DFT results

Calculations on a surface Al atom (bonded to 4 Al, and to Cl and W of the adsorbate; 1.2 Å above the adsorbate-free surface's top heavy atom) beside the adsorbed product of the step WCl4* → WCl3* + Cl* (earlier: WCl5 dissociates at its bond to Cl) on adsorbate-free Al (111) facet (coverage = 0.91/nm2) with r2SCAN on r2SCAN+rVV10 geometries (remark: the product may have lower forms) yield a Bader charge of Al (ground state) of 1.05 e and a Bader charge of Al (with the core hole, counting its charge) of -0.53 e.
Calculations on an Al atom (in C4H10AlO3; bonded to O and C, and to 2 O of the surface) of the adsorbed product of the step O-AlEt2* + O3 → O-AlEt(OOOEt)* (earlier: AlEt3 monomer binds at O-H and loses Et as C2H6) on low-cristobalite SiO₂ (101) facet terminated by single silanols at 4.9/nm² (coverage = 0.61/nm2) with r2SCAN on r2SCAN+rVV10 geometries (remark: the product may have lower forms) yield a Bader charge of Al (ground state) of 2.41 e, a Bader charge of Al (with the core hole, counting its charge) of 2.71 e and an adsorbate's gain of Bader electrons with the core hole (which overstates the charge transfer) of 0.23.
With r2SCAN on r2SCAN+rVV10 geometries, we obtain for a surface Al atom (bonded to 3 O, and to Cl of the adsorbate; 0.4 Å above the adsorbate-free surface's top heavy atom) beside the adsorbed product of the step BCl3 → BCl2* + Cl* on bare α-Al2O3(0001) (coverage 0.73 per nm²) (remark: the product may have lower forms) a Bader charge of Al (ground state) of 2.46 e and a Bader charge of Al (with the core hole, counting its charge) of 2.86 e.
Calculations on a surface Al atom (bonded to 3 N, and to O of the adsorbate; level with the adsorbate-free surface's top heavy atom; Al-N 1.78 to 1.91 Å, Al-adsorbate O 1.82 Å) beside intact adsorbed Mo(CO)6 on clean AlN(101̄0) surface (coverage = 1.08/nm2) with r2SCAN on r2SCAN+rVV10 geometries (remark: a bond of the surface opens) yield a Bader charge of Al (ground state) of 2.42 e and a Bader charge of Al (with the core hole, counting its charge) of 2.75 e.